| compound | space group | case | functional | remark | result |
|---|---|---|---|---|---|
| Ca1 O4 Ru1 | I4_1/amd | calculated at 300 K | r2SCAN meta-GGA | - | lattice thermal conductivity κL in the a direction 2.5 W m⁻¹ K⁻¹; b-direction phonon thermal conductivity kph 2.5 W m⁻¹ K⁻¹; c-axis phonon thermal conductivity kph 3.5 W m⁻¹ K⁻¹ |
| Ba1 Li1 Sb1 | P6_3/mmc | calculated at 300 K | r2SCAN+rVV10 | - | ω at 50% κph accumulation (100 nm grains) 58 cm⁻¹; ω at 90% κph accumulation (100 nm grains) 89 cm⁻¹ |
| BiGaRuO6 | P42nm | - | r2SCAN meta-GGA | - | r.m.s. amplitude of thermal vibration of O along the c-axis at T = 298 K 0.066 Å; rms displacement of O perpendicular to c at 298 K 0.082 Å |
| Mg8ZnN6 | P63/mcm | electrons | r2SCAN with spin–orbit coupling | - | Seebeck coefficient at 900 K and a carrier concentration of 1e+18 cm⁻³ -431 uV/K; Seebeck coefficient at 900 K and a carrier concentration of 1e+19 cm⁻³ -239 uV/K; Seebeck coefficient at 900 K and a carrier concentration of 1e+20 cm⁻³ -89 uV/K |
| Ca1 Cr1 Mg2 N4 | Pmn2_1 | calculated at 300 K | r2SCAN meta-GGA | - | ω at 50% κph accumulation (100 nm grains) 101 cm⁻¹; ω at 90% κph accumulation (100 nm grains) 281 cm⁻¹ |
| Mg3 S1 Se2 | Immm | - | r2SCAN meta-GGA | - | ε(0) 17.2 |
| Y2Fe2Si2C | C2/m | - | r2SCAN meta-GGA | without LO-TO splitting | top zone-centre optical mode 829 cm⁻¹ |
| As2 Ge1 O7 | P-1 | - | r2SCAN meta-GGA | - | highest phonon frequency ω_max 999 cm⁻¹; mean phonon frequency 442 cm⁻¹; first-moment Debye temperature 848 K; largest gap in the vibrational density of states (VDOS) 140 cm⁻¹; zero-point vibrational energy 82.2 meV atom⁻¹; constant-volume specific heat capacity at 298 K 0.513 J/g·K |
| As1 La3 S6 | Cmc2_1 | - | HSE06 hybrid DFT | - | ion-clamped dielectric constant 5.74; refractive index 2.40; optical birefringence 0.023; below-gap reflectance 0.169; electronic polarizability 39.5 Å³ per formula unit |
| chromium metaphosphate | Cc | - | r2SCAN+U | has imaginary modes; without LO-TO splitting | top zone-centre optical mode 1335 cm⁻¹ |
| dicopper trioxide | Fdd2 | - | r2SCAN meta-GGA | - | formation enthalpy -0.55 eV atom⁻¹ |
| Mg1 Nb3 Ru4 | I4/mmm | - | r2SCAN meta-GGA | - | transition temperature Tc calculated with μ* set to 0.10 5.4 K; transition temperature Tc calculated with μ* set to 0.16 2.6 K |
| Tm2CdGe2 | P4/mbm | - | r2SCAN with spin–orbit coupling | The undoped crystal's own electrons and holes change the coefficient by 10 μV/K or more up to 10²¹ per cm³ at 300 K, up to 10²¹ at 600 K and up to 10²¹ at 900 K, and the second set's often at heavier doping and lower temperature too. Those values, of which some even have their sign reversed, hang on the overlap, and on giving electrons and holes the same relaxation time. r2SCAN can close a real gap. In the DFT code and without spin-orbit coupling, HSE06 gives these bands no gap | S (undoped, τ ∝ 1/DOS, 300 K) -3 uV/K; S (undoped, τ ∝ 1/DOS, 600 K) 0 uV/K; S (undoped, τ ∝ 1/DOS, 900 K) 4 uV/K |
| alpha-Y2TiO5 | - | calculated at 300 K | r2SCAN meta-GGA | - | phonon thermal conductivity (κph) 7.9 W m⁻¹ K⁻¹; isotopically pure lattice thermal conductivity 7.9 W m⁻¹ K⁻¹; phonon thermal conductivity κph in grains of size 100 nm 4.7 W m⁻¹ K⁻¹; phonon thermal diffusivity 3.3 mm²/s; CV/V 2.38 MJ/(m³ K); heat-capacity-weighted anharmonic linewidth (% of frequency) 2.0 |
| Co4 Ga5 Mn1 | P4/mmm | - | r2SCAN meta-GGA | - | phonon contribution to the Helmholtz free energy (T = 50 K) 35 meV atom⁻¹; phonon contribution to the Helmholtz free energy (T = 100 K) 32 meV atom⁻¹; phonon contribution to the Helmholtz free energy (T = 200 K) 17 meV atom⁻¹; phonon contribution to the Helmholtz free energy (T = 298 K) -9 meV atom⁻¹; phonon contribution to the Helmholtz free energy (T = 600 K) -130 meV atom⁻¹; phonon contribution to the Helmholtz free energy (T = 1000 K) -350 meV atom⁻¹ |
| cubic strontium stannate | - | - | r2SCAN meta-GGA | - | Raman scattering efficiency S of the strongest mode 0 ×10⁻⁹ per cm per sr; differential Raman cross section per unit volume summed over all lines 0 ×10⁻⁹ per cm per sr; average ion-clamped dielectric constant 3.87 |